Computed values

When H replacing O (HO) in α-tellurium(IV) oxide in P4_12_12 is calculated with DD-RSH-CAM, the r_min(H–Te), charge state q = +1 is 1.69 Å, the H displacement from the ideal lattice site, charge state +1 is 0.35 Å, the r_min(H–Te), charge state q = -1 is 1.71 Å and the H displacement from the ideal lattice site, charge state -1 is 1.04 Å.
We ran r2SCAN+rVV10 on rescaled rev-vdW-DF2 geometries on a single F-for-Si substitution in the terminating Si plane of Mo3Si(110) (F does not stay on-site when relaxed) (remark: the same calculation in rev-vdW-DF2 missed its lab check on pure metals) and found that its incorporation energy of F in place of Si (F supplied by gaseous HF minus ½ H2, displaced atom going to crystalline Si) is 1.24 eV and its energy change on moving the impurity to this site from an equivalent site 3.2 Å below the surface is -3.73 eV.
When tetragonal Rh3P2 in P-4m2 is calculated with rev-vdW-DF2 (remark: has imaginary modes), the nearest-neighbour P-P distance is 3.349 Å, the minimum P-Rh distance is 2.313 Å and the nearest-neighbour Rh-Rh distance is 2.845 Å.
When the reaction Hf* + SnCl4(g) → [1 Sn in Hf's place]* + HfCl4(g) at a top Hf atom (originally bonded to 6 O) on bare monoclinic HfO2(-111) (1.31 nm² cell) is calculated with rev-vdW-DF2//r2SCAN+rVV10 (remark: not checked against measurements), the reaction energy of the conversion is 1.75 eV.
We ran DD-PBE0 on r2SCAN geometries on an added Co atom in a-GeSe2 (q = -1 e, Fermi level in mid-gap, arithmetic mean over the global-minimum sites of the cells) (remark: not checked against measurements; a learned potential made the glass; the guest binds to a flaw of the glass in some cells; charge or spin leaves the guest in some cells) and found that its solution energy relative to a free Co atom is -3.84 eV.
When the reaction cyclo[C(CH(CH3)2)CH2CH2CH(CH3)CHCH]* → cyclo[C(CH(CH3)2)CH2CH2C(CH3)CHCH]* + H* on Ru(10-15) is calculated with rev-vdW-DF2 (remark: not checked against measurements), the energy of reaction with all species adsorbed separately is -0.49 eV.
We ran LAK on r2SCAN geometries on an O atom (bonded to 2 In, 1 Ga and 1 Zn; 2.60 Å from the defect) at interstitial H (charge +1; as a hydroxyl; nearest metals Zn at 2.3 Å, In at 2.7 Å, In at 2.7 Å, In at 2.8 Å and Zn at 3.0 Å) in amorphous InGaZnO4 cooled from the melt at 3 K/ps (remark: such values missed their lab check; a learned potential made the glass) and found that its ¹⁷O C_Q is -2.68 MHz.
When an ordered monolayer of the alcohol C4H10O (R-OH → RO* + H*, R = butyl, H* on a surface anion) on (001) face of bare monoclinic WO3 (areal density 1.84 nm⁻², 1-molecule supercell) is calculated with rev-vdW-DF2 (remark: protons moved, so the layer isn't quite the equation's product), the number of gauche defects in the tails is 0 per cell, the ⟨N_bonds⟩ (molecule–surface) is 1 per molecule and the d(O_mol–W_surf) is 2.25 Å.
When the (100) surface of Pca2_1 Hf0.5Zr0.5O2 (polar axis c, with water at a chemical potential of -1.0 eV from a free molecule's energy at 0 K, lowest termination found) is calculated with r2SCAN+rVV10 (remark: this method missed its lab check), the surface energy is 1.19 J/m².
We ran r2SCAN on a Ga vacancy close to the interface between an amorphous Al2O3 layer and the amorphous InGa3Zn2O8 beneath it (within non-crystalline InGa3Zn2O8, 2.2 Å from interface no. 1) (remark: one site in one model; a metastable level in HSE06; the glass itself may hold the carrier; the defect moves or rebonds away from this site; the same calculation in HSE06 missed its lab check) and found that its ε(-2/-3) − E_VBM, a-InGa3Zn2O8 is 0.69 eV.
We ran r2SCAN on r2SCAN+rVV10 geometries on a surface O atom (bonded to H and Al, and to B of the adsorbate; 0.6 Å below the adsorbate-free surface's top heavy atom) beside intact adsorbed BMe3 on am-Al2O3 with a surface OH concentration of 7.2 per nm² (θ = 0.90 nm⁻²) (remark: one small patch, and a learned potential made the glass; the surface is metastable, as it has a lower form) and found that its Bader effective charge of oxygen in the ground state is -1.47 e and its final-state Bader charge of O, including the core-hole charge is -0.90 e.
When a defect pair of Li at an interstitial site and C replacing Si (Li_{i}–C_{Si}) in alpha-quartz silicon dioxide (charge 0, C1 symmetry, local vibrational mode: the highest of 3, mainly a stretch of O-C) is calculated with r2SCAN (remark: its lab check passed, but had no case like this), the harmonic isotope shift ν(¹³C) − ν(¹²C) for substitution of the defect C atom is -19.0 cm^-1 and the harmonic wavenumber shift Δν for ¹⁸O-for-¹⁶O substitution at one oxygen atom 1.33 Å from the defect's carbon is -32.1 cm^-1.
When an O atom (bonded to 1 In, 1 Ga and 1 Zn at 1.85 to 2.19 Å) in amorphous In-Ga-Zn oxide (In:Ga:Zn = 3:1:2) (defect-free, quenched sample 1) is calculated with LAK on r2SCAN geometries (remark: such values missed their lab check; a learned potential made the glass; the sign means little, as η is near 1), the ¹⁷O C_Q is -4.31 MHz.
When Ga replacing Ti (GaTi) in rutile titania in P4_2/mnm (charge +1, spin 1, about Cs symmetry, nucleus: O with 3 Ti at 1.92 to 2.02 Å, 2.75 Å from the atom with the most spin, mean of 4 alike) is calculated with r2SCAN on HSE06 geometries (remark: in a test radical the isotropic part was over 25% off the all-electron value), the ¹⁷O hyperfine coupling (A_xx + A_yy + A_zz)/3 is -2.38 MHz and the anisotropic ¹⁷O hyperfine coupling constant b (A∥ = a + 2b) is -2.51 MHz.
We ran HSE06-D3//r2SCAN+rVV10 on HCl adsorbed on fluorinated rutile SnO2(110), with 4.7 terminal F and 4.7 bridging F per nm² (coverage 0.78 per nm², intact) (remark: not checked against measurements; depends on the slab's thickness) and found that its adsorption energy E_ads (negative = exothermic) is -0.33 eV.
We ran LC-ωPBE + transition-state theory with a kT/h prefactor on a Si dangling bond (backed by three Si, a centre of the Pb family) near the interface of SiO2 on Si0.75Ge0.25(110) pseudomorphic to Si (0.9 Å into the Si0.75Ge0.25 from interface 1, total charge 0, reaction: Si• + H2 → Si-H + H) (remark: one path at one site in one model; the released atom ends up bonded, not free; the reactants have a lower arrangement; the same calculation in HSE06 missed its lab check) and found that its log10 of the ZPE-corrected forward rate constant in s⁻¹ at 125 °C is -0.8 and its log10 of the ZPE-corrected forward rate constant in s⁻¹ at 400 °C is 5.0.
When H2S on Ir(111) precovered with 0.25 ML O in fcc sites, (2×2) cell (not dissociated, surface concentration 0.98E14 cm-2) is calculated with RPBE (remark: not checked against measurements), the adsorption energy E_ads (negative = exothermic) is -0.67 eV.
When a C atom (bonded to 3 H and C; one of 4 alike) of gaseous bis(acetylacetonato)tin (Sn(acac)2) (free molecule) is calculated with r2SCAN on r2SCAN+rVV10 geometries, the Bader effective charge of carbon in the ground state is 0.04 e, the final-state Bader charge of C, including the core-hole charge is -1.10 e and the max–min spread in initial-state C 1s chemical shifts among like atoms is 0.09 eV.
When a vacant Si site (VSi) in orthorhombic TiSi (titanium monosilicide) in Pnma is calculated with r2SCAN + dilute-defect thermodynamics (remark: not checked against measurements), the E_f,eff (low T, stoichiometric composition) is 2.30 eV.
When one NH3 molecule on free-standing graphene with a six-atom hole (one ring) (noncovalently adsorbed) is calculated with r2SCAN+rVV10 (remark: the molecule can also react with the sheet), the longest N-H bond length in the molecule is 1.017 Å, the maximal single-atom displacement in the host sheet is 0.03 Å, the total spin magnetic moment is 0.00 Bohr magnetons, the size of the largest atomic moment that opposes the main one (in its PAW sphere) is 0.58 μB and the size of the largest atomic moment (in its PAW sphere) is 0.59 μB.
When gaseous OsS⁺ (sextet, cation of: osmium monosulfide) is calculated with PBE0-D3(BJ)//ωB97X-D3(BJ) (remark: the doublet is spin-contaminated, so the true gap may differ much; a ground state's spin is unsure), the ΔE_el(S = 5/2 → S = 1/2) is 0.66 eV.
We ran optB88-vdW//rev-vdW-DF2 on the reaction Ni(EtCp)2* → Ni(EtCp)* + (EtCp)* on Si-terminated NiSi2(111) (remark: the same calculation in rev-vdW-DF2 missed its lab check; the path may rise further; only an estimate, as no saddle converged) and found that its E_TS − E_IS, with the adsorbed reactant as initial state is 0.73 eV and its E_TS relative to the gas-phase reactant is -0.92 eV.
When the reaction BH3(g) + H* → BH2* + H2(g) (exchange with a surface group; the two bonds swap partners) at a surface Si atom on H-covered Si0.5Ge0.5(001)-2×1, strained to the lattice of Si (−2.0%) (2.36 nm² cell) is calculated with rev-vdW-DF2//r2SCAN+rVV10 (remark: not checked against measurements; one random arrangement of the alloy), the adsorption energy before reaction (negative if bound) is -0.78 eV.
When Fd-3m Si_(1−x)Bi_x with x = 1.56% (7.7×10²⁰ substitutional Bi atoms per cm³) (neutral dopants on a regular lattice, r2SCAN cell of the dopant-free crystal, SOC off) is calculated with r2SCAN (remark: not checked against measurements), the valence-band shift ΔE_v relative to the undoped crystal, aligned at the host cores is -0.025 eV, the Bloch spectral weight of the VB edge is 98 %, the atom-projected weight of Bi at the valence band edge E_V is 3.3 %, the dopant-induced CB edge shift (host-core reference) is -0.083 eV, the CBM spectral weight is 90 % and the Bi-projected weight of the conduction-band edge is 5.5 %.